WC run on WTa in P2/m, No. 10 finished: N(E) within ~0.2 eV of EF = 0.746 states/eV per atom
PBE+D3(BJ) run on Sn2S3Se in P3m1, No. 156 finished: ΔHf = -0.5 eV/atom
PBE0@PBE run on BiAsN2F2 in C2/c, No. 15, [001]–[010] shear strain: +1.5% (remark: doubtful: the k-points may have missed a band edge, or a crossing of bands) finished: theoretical energy band gap = 3.8 eV
DFT (PBE) run on GeSi5C6 in P3m1, No. 156, with the lattice vectors of SnSi5C6 finished: ⟨dNN⟩ = 1.938 Å, mean Ge-site bond distance (CN = 4) = 1.994 Å
DFT (PBE) run on ZnCu2 in I4/mmm, No. 139 finished: N(E) within ~0.2 eV of EF = 0.302 states/eV per atom, Fermi-surface average of vF = 10.24 10⁵ m/s
LAK run on LuYO3 in P3m1, No. 156, -3% (0001) biaxial strain finished: hole conductivity effective mass (directional harmonic mean) = 0.961 m_e, E(ε) − E(0) = 25.40 meV/atom, average in-plane stress (σxx + σyy)/2 (tensile > 0) = -10.28 GPa
PW91 run on AlIn2P3 in I-4m2, No. 119, with the lattice vectors of In2AlAs3 finished: theoretical direct band gap = 0.459 eV
DFT-LDA run on SnCaO2 in P4mm, No. 99 finished: theoretical direct band gap = 1.802 eV
DFT (PBE) run on VTaSe5 in I4mm, No. 107 finished: calculated density = 3.931 g/cm^3, ⟨dNN⟩ = 2.375 Å, lattice constant a = 6.663 Å, cell parameter along the c axis = 11.93 Å, mean Se-site bond distance (CN = 2) = 2.422 Å
DFT (PBEsol) run on IrTaSi2 in Pmn21, No. 31, +3% (001) biaxial strain finished: N(E) within ~0.2 eV of EF = 0.454 states/eV per atom
DFT-LDA run on cubic perovskite NbNaO3 finished: lattice constant a = 3.916 Å, calculated density = 4.531 g/cm^3, ⟨dNN⟩ = 2.120 Å, shortest distance between niobium and a neighbouring atom = 1.958 Å [lab value: a = 3.9 Å (perovskite (E2_1), indexed as cubic perovskite type); NbNaO3 (lueshite, Pbcm): density 4.575 g/cm³ (X-ray density)]
DFT (PBE) run on rock salt TaC in Fm-3m, No. 225 finished: DOS(EF) = 0.328 states/eV per atom, Fermi-surface average of vF = 9.517 10⁵ m/s
PBE0 run on TiSrO3 in R3m, No. 160 finished: theoretical energy band gap = 4.1 eV [lab value: TiSrO3 (perovskite): band gap 3.2 eV (approximate value)]
DFT (PBEsol) run on BaTeO4 in F-43m, No. 216 finished: lowest zone-center optical phonon frequency (negative if imaginary) = -199.9 cm⁻¹
LAK run on ZrTa2TiSi4 in Pmm2 (remark: doubtful: it includes the strain energy of another functional's geometry) finished: ΔHf = -0.2 eV/atom
DFT (PBEsol) run on CoMnTe2 in P-3m1 (remark: doubtful) finished: lattice constant a = 3.908 Å
MACE-MPA-0 (machine-learned potential) run on GaIn2HgMg2 in Pm, No. 6 finished: lowest zone-center optical phonon frequency (negative if imaginary) = 21.33 cm⁻¹
revPBE run on AuPt in P-6m2, No. 187, +2.25% (0001) biaxial strain finished: lowest zone-center optical phonon frequency (negative if imaginary) = 36.67 cm⁻¹
DFT-LDA run on Sn2WZrSe4S4 in C2/m, No. 12, -0.75% (100) biaxial strain (remark: doubtful: the average over energy may be far from the value at the Fermi level itself, and can even change the other way) finished: N(E) within ~0.4 eV of EF = 0.425 states/eV per atom
r2SCAN meta-GGA run on Al2PAs in P3m1 finished: lowest zone-center optical phonon frequency (negative if imaginary) = 52.65 cm⁻¹, average high-frequency dielectric constant = 7.759, isotropically averaged refractive index n(λ → ∞) = 2.785, refractive index difference ne − no = 0.000
B3LYP run on CdCl2-type CoCl2 in R-3m, No. 166, ε = +1.6% along [11-20], all other strain components zero finished: maximum local spin moment = 2.648 μ_B [lab value: unstrained CoCl2 (rhombohedral, R-3m): ordered moment 3.1 μB (for Co, neutron diffraction)]
PET-OMAD-S (machine-learned potential) run on Si7C3 in R3m, No. 160, +0.75% (0001) biaxial strain finished: V/N = 14 Å³/atom
DFT (PBEsol) run on SnPbSeTe in P21/m, -2.4% biaxial strain in the (100) plane (remark: doubtful) finished: E(ε) − E(0) = 10.27 meV/atom
DFT-LDA run on Cd13Cs in Fm-3c, No. 226 (remark: doubtful) finished: N(E) within ~0.4 eV of EF = 0.280 states/eV per atom